Computed values

a free-standing (100) film of 6 cation layers cut from polar orthorhombic (Pca21) HfO2, polar axis c, 1×2 cell, bare, doped with 1 Mg for Hf and 1 O vacancy per 51 Å² cell, dopants in the middle layers; one-shot HSE06 on r²SCAN+rVV10 orbitals and geometries (remark: not checked against measurements; the doped film is only metastable; includes a rearrangement of a face); ΔE_sol for host + rock-salt MgO → Mg-doped host + monoclinic HfO₂: 1.493 eV per Mg
isolated TiO₂(101) slab of 6 cation layers cleaved from bulk anatase (I41/amd), 1 Mg_Ti and 1 V_O in a bare 2×1 cell of 39 Å², dopants in the first subsurface cation layer; LDA on r²SCAN+rVV10 geometries (remark: not checked against measurements); solution energy (taking up rock-salt MgO and giving off rutile TiO2): 1.562 eV per Mg; vacuum-level offset of the doped film minus that of the undoped film (dopant-side face relative to the opposite face): -0.33 eV